Calculated properties

Compound & Case & Theory & Remark & Result \\
\hline
a-Al2O3 with an OH site density of 7.2 sites/nm² & MoOCl4 adsorbed on a full inhibitor layer of acetylacetone (enol) (bound by Hacac + OH* → C5H7O2* + H2O; 3.6 per nm²), A = 1.11 nm², P = 10 Pa & transition-state theory on r²SCAN+rVV10 & not checked against measurements; one patch of a glass that a learned potential made; the adsorbed precursor is ionized, so this holds only at about one per cell; the slab has a lower form; with estimated vibrations & log10 of the equilibrium site occupancy (fraction of sites) by the intact molecule at 400 °C, neglecting reactions -6.6 \\
bare (0001) face of ruthenium & (cyclopentadienyl)tris(dimethylamido)hafnium adsorbed on a full inhibitor layer of CF3COOH (bound by CF3COOH → C2O2F3* + ½ H2; 6.3 per nm²), less one molecule per cell,, A = 1.57 nm², P = 10 Pa & transition-state theory on rev-vdW-DF2//r²SCAN+rVV10 & not checked against measurements; the adsorbed precursor is ionized, so this holds only at about one per cell; with estimated vibrations & log10 of the equilibrium site occupancy (fraction of sites) by the intact molecule at 250 °C, neglecting reactions -8.6 \\
bare C54-TiSi2(001) & MoCl5 adsorbed on a full inhibitor layer of pyridine (bound by pyridine → C5H4N* + H*; 3.8 per nm²), less one molecule per cell,, 1.57 nm² cell, gas at 10 Pa & transition-state theory on optB88-vdW//r²SCAN+rVV10 & not checked against measurements; the slab has a lower form; with estimated vibrations & log10 of the equilibrium site occupancy (fraction of sites) by the intact molecule at 400 °C, neglecting reactions 0.0 \\
amorphous WO3 with 4.1 OH per nm² (a model of tungsten's native oxide) & Mo(CO)6 adsorbed, 1.46 nm² cell, gas at 10 Pa & transition-state theory on optB88-vdW//r²SCAN+rVV10 & not checked against measurements; one patch of a glass that a learned potential made & log10 of the equilibrium site occupancy (fraction of sites) by the intact molecule at 250 °C, neglecting reactions -6.8 \\
a-SiO2 with an OH site density of 4.1 sites/nm² & tris(tert-butoxy)(hydroxy)silane adsorbed, A = 1.45 nm², P = 10 Pa & transition-state theory on rev-vdW-DF2//r²SCAN+rVV10 & not checked against measurements; one patch of a glass that a learned potential made; the slab has a lower form & log10 of the equilibrium site occupancy (fraction of sites) by the intact molecule at 250 °C, neglecting reactions -2.6 \\
Cu2O(100) model of the Cu native oxide, with 5.6 bridging OH sites per nm² & MoCl5 adsorbed on a full inhibitor layer of (dimethylamino)trimethylsilane (bound by SiMe3(NMe2) + H* → SiC3H9* + C2H7N; 2.8 per nm²), less one molecule per cell,, A = 1.43 nm², P = 10 Pa & transition-state theory on rev-vdW-DF2//r²SCAN+rVV10 & not checked against measurements; with estimated vibrations & log10 of the equilibrium site occupancy (fraction of sites) by the intact molecule at 400 °C, neglecting reactions -1.3 \\
bare (111) face of copper & dichlorobis(cyclopentadienyl)hafnium adsorbed on a full inhibitor layer of acetic acid (bound by AcOH → C2H3O2* + ½ H2; 6.7 per nm²), A = 1.48 nm², P = 10 Pa & transition-state theory on rev-vdW-DF2//r²SCAN+rVV10 & not checked against measurements; with estimated vibrations & log10 of the equilibrium site occupancy (fraction of sites) by the intact molecule at 250 °C, neglecting reactions -11.1 \\
bare (110) face of molybdenum & MoO2Cl2 adsorbed on a full inhibitor layer of (dimethylamino)trimethylsilane (bound by SiMe3(NMe2) → SiC5H14N* + ½ H2; 2.0 per nm²), A = 1.54 nm², P = 10 Pa & transition-state theory on r²SCAN+rVV10 & not checked against measurements; with estimated vibrations & log10 of the equilibrium site occupancy (fraction of sites) by the intact molecule at 400 °C, neglecting reactions -0.4 \\
H-passivated Si(110) with a single H bonded to every outermost Si atom & (dimethylamino)trimethylsilane adsorbed, A = 1.25 nm², P = 10 Pa & transition-state theory on ωB97M-V//r²SCAN+rVV10 & not checked against measurements & log10 of the equilibrium site occupancy (fraction of sites) by the intact molecule at 250 °C, neglecting reactions -8.4 \\
model ruthenium native oxide, disordered RuO2 on Ru(0001), OH density 3.8 per nm² & tetrakis(dimethylamido)hafnium adsorbed, A = 1.57 nm², P = 10 Pa & transition-state theory on r²SCAN+rVV10 & not checked against measurements; a structure isn't fully relaxed; includes a change of the surface's moments; includes a rearrangement of the surface; one patch of a glass that a learned potential made & log10 of the equilibrium site occupancy (fraction of sites) by the intact molecule at 250 °C, neglecting reactions 0.0 \\
a-TiO2 with an OH site density of 4.1 sites/nm² & bis(2,4-dimethylpentadienyl)ruthenium adsorbed, A = 1.46 nm², P = 10 Pa & transition-state theory on optB88-vdW//r²SCAN+rVV10 & not checked against measurements; one patch of a glass that a learned potential made & log10 of the equilibrium site occupancy (fraction of sites) by the intact molecule at 250 °C, neglecting reactions -0.7 \\
TiN(111) with a full monolayer of O at the next-layer N lattice sites and 1/3 ML H bonded to O & tetrakis(dimethylamido)molybdenum adsorbed, A = 0.93 nm², P = 10 Pa & transition-state theory on r²SCAN+rVV10 & not checked against measurements; a lower, reacted state exists & log10 of the equilibrium site occupancy (fraction of sites) by the intact molecule at 250 °C, neglecting reactions -3.5 \\
β-Si3N4(0001) surface with OH and NH densities of 6.0 and 6.0 nm⁻², respectively & MoCl5 adsorbed, A = 1.50 nm², P = 10 Pa & transition-state theory on HSE06-D3(BJ)//r²SCAN+rVV10 & not checked against measurements; includes a surface proton's move; the slab has a lower form & log10 of the equilibrium site occupancy (fraction of sites) by the intact molecule at 250 °C, neglecting reactions 0.0 \\
bare W(110) & butylsilane adsorbed, 1.13 nm² cell, gas at 10 Pa & transition-state theory on rev-vdW-DF2//r²SCAN+rVV10 & this method missed its lab check on desorption & log10 of the equilibrium site occupancy (fraction of sites) by the intact molecule at 250 °C, neglecting reactions 0.0 \\
a-HfO2 with 6.7 F/nm² & aniline adsorbed, A = 1.19 nm², P = 10 Pa & transition-state theory on rev-vdW-DF2//r²SCAN+rVV10 & not checked against measurements; includes a rearrangement of the surface; one patch of a glass that a learned potential made; the slab has a lower form & log10 of the equilibrium site occupancy (fraction of sites) by the intact molecule at 250 °C, neglecting reactions -1.4 \\
amorphous MoO3 with 4.1 OH per nm² (a model of molybdenum's native oxide) & tricarbonyl(trimethylenemethane)ruthenium adsorbed on a full inhibitor layer of acetic acid (bound by AcOH + OH* → C2H3O2* + H2O; 4.1 per nm²), 1.46 nm² cell, gas at 10 Pa & transition-state theory on rev-vdW-DF2//r²SCAN+rVV10 & not checked against measurements; a structure isn't fully relaxed; one patch of a glass that a learned potential made; the reference layer relaxed to a lower form; with estimated vibrations & log10 of the equilibrium site occupancy (fraction of sites) by the intact molecule at 250 °C, neglecting reactions -10.0 \\
hydroxylated monoclinic ZrO2(-111), with 4.5 bridging OH per nm² & trichloro(cyclopentadienyl)hafnium adsorbed, 1.33 nm² cell, gas at 10 Pa & transition-state theory on HSE06-D3(BJ)//r²SCAN+rVV10 & not checked against measurements; includes a rearrangement of the surface & log10 of the equilibrium site occupancy (fraction of sites) by the intact molecule at 250 °C, neglecting reactions 0.0 \\
wz-CoO(0001) with 5.7 bridging OH nm⁻², as a model of the native oxide on cobalt & MoCl5 adsorbed on a full inhibitor layer of aniline (bound by aniline + OH* → C6H6N* + H2O; 3.6 per nm²), A = 1.40 nm², P = 10 Pa & transition-state theory on rev-vdW-DF2//r²SCAN+rVV10 & not checked against measurements; it binds more strongly between the inhibitors; the adsorbed precursor is ionized, so this holds only at about one per cell; this method nearly closes the oxide's gap; with estimated vibrations & log10 of the equilibrium site occupancy (fraction of sites) by the intact molecule at 400 °C, neglecting reactions -1.8 \\